First-principles data

K₂TeO₃ [P3̄, trigonal], oxygen monovacancy by r²SCAN with HSE06 band edges => (2+/+) defect level above the top of the valence band 1.71 eV, (2+/+) defect level below the bottom of the conduction band 3.04 eV, (+/0) defect level above the top of the valence band 1.98 eV, (+/0) defect level below the bottom of the conduction band 2.77 eV, (0/−) defect level above the top of the valence band 4.42 eV, (0/−) defect level below the bottom of the conduction band 0.33 eV
MgSe2O5 [Pbcn], Al on Mg's site by r²SCAN with HSE06 band edges => (+/0) defect level above the top of the valence band 2.60 eV, (+/0) defect level below the bottom of the conduction band 1.79 eV
HfZrO4 [Pc], Al on Hf's site next to Ta on Hf's site, an ordered alloy by DFT-HSE06 => (+/0) defect level above the top of the valence band 0.90 eV, (+/0) defect level below the bottom of the conduction band 4.69 eV, (0/−) defect level above the top of the valence band 4.94 eV, (0/−) defect level below the bottom of the conduction band 0.65 eV, (−/2−) defect level above the top of the valence band 5.20 eV, (−/2−) defect level below the bottom of the conduction band 0.39 eV
GaMo₄Te₄Se₄(111) surface [F4̄3m, cubic], terminated by Mo over 3 Se, from the bulk band edges by DFT-r2SCAN => ionization energy 3.88 eV